* CsB2C4N in P3, No. 143: r2SCAN+rVV10 net spin moment 0.00 μB per atom